First-principles data

DFT (r2SCAN) gives orthorhombic PtIr₂V in Ama2, No. 40 a ρλ along the worst axis of 16.7 ×10⁻¹⁶ Ω m².

DFT (r2SCAN) predicts that Pd6AuSb2 in C2/m has a ρλ along the worst axis of 21.0 ×10⁻¹⁶ Ω m².

DFT (r2SCAN) predicts that CeNiSn in P63/mmc has a ρλ along the worst axis of 32.8 ×10⁻¹⁶ Ω m².

DFT (r2SCAN) predicts that TaNbB3 in Cmcm has a ρλ along the worst axis of 14.2 ×10⁻¹⁶ Ω m².

r2SCAN+rVV10 gives Y6AlSb2 in P-62m a ρλ along the worst axis of 58.3 ×10⁻¹⁶ Ω m² and a spin polarisation of the current of -3 %.

DFT (r2SCAN) predicts that Ca2Rh5InB2 in P4/mbm has a ρλ along the worst axis of 24.8 ×10⁻¹⁶ Ω m².

DFT (r2SCAN) predicts that rhombohedral Zn₂MgLa₄ in R3̄m, No. 166 has a ρλ along the worst axis of 25.5 ×10⁻¹⁶ Ω m² and a spin polarisation of the current of 2 %.

DFT (r2SCAN) predicts that FePd2Pt in P21/m has a ρλ along the worst axis of 10.7 ×10⁻¹⁶ Ω m² and a spin polarisation of the current of 45 %.

DFT (r2SCAN) predicts that tetragonal IrNi₂YB in P4/mmm, No. 123 has a ρλ along the worst axis of 20.7 ×10⁻¹⁶ Ω m².

DFT (r2SCAN) predicts that orthorhombic Ga₅Ag₂Mg in Pbam, No. 55 has a ρλ along the worst axis of 13.8 ×10⁻¹⁶ Ω m².

DFT (r2SCAN) gives orthorhombic VTiSb in Pmmn, No. 59 a ρλ along the worst axis of 69.8 ×10⁻¹⁶ Ω m².

DFT (r2SCAN) gives tetragonal Al₄V₂Zr in I4/mmm, No. 139 a ρλ along the worst axis of 77.1 ×10⁻¹⁶ Ω m².

DFT (r2SCAN) predicts that orthorhombic FeReP in Pnma, No. 62 has a ρλ along the worst axis of 98.6 ×10⁻¹⁶ Ω m².

DFT (r2SCAN) predicts that WCo2Ni in I4/mmm has a ρλ along the worst axis of 15.0 ×10⁻¹⁶ Ω m².

DFT (r2SCAN) gives tetragonal Sn₂CuPtY in I4̄m2, No. 119 a ρλ along the worst axis of 18.6 ×10⁻¹⁶ Ω m².

DFT (r2SCAN) gives orthorhombic Zn₃Ag₂Pd in Cmmm, No. 65 a ρλ along the worst axis of 8.52 ×10⁻¹⁶ Ω m².

DFT (r2SCAN) predicts that rhombohedral Ti₃CrTe₆ in R3̄, No. 148 has a ρλ along the worst axis of 103 ×10⁻¹⁶ Ω m² and a spin polarisation of the current of 97 %.

DFT (r2SCAN) predicts that tetragonal Ag₄PtSc₅ in P4/mmm, No. 123 has a ρλ along the worst axis of 14.9 ×10⁻¹⁶ Ω m².

DFT (r2SCAN) gives hexagonal Sn₂Zn₃Pt₂ in P6₃/mmc, No. 194 a ρλ along the worst axis of 24.2 ×10⁻¹⁶ Ω m².

DFT (r2SCAN) gives orthorhombic Al₅ZnFe₄ in Pmmm, No. 47 a ρλ along the worst axis of 38.9 ×10⁻¹⁶ Ω m².

DFT (r2SCAN) predicts that tetragonal CuPdNb₂ in P4/mmm, No. 123 has a ρλ along the worst axis of 12.5 ×10⁻¹⁶ Ω m².

DFT (r2SCAN) gives tetragonal Sn₄In₂Ir₄Ca in I4̄2m, No. 121 a ρλ along the worst axis of 806 ×10⁻¹⁶ Ω m².

DFT (r2SCAN) predicts that SrAu11Sn in C2/m has a ρλ along the worst axis of 22.0 ×10⁻¹⁶ Ω m².

DFT (r2SCAN) predicts that hexagonal Ce₅Si₃ in P6₃/mcm, No. 193 has a ρλ along the worst axis of 69.5 ×10⁻¹⁶ Ω m² and a spin polarisation of the current of 39 %.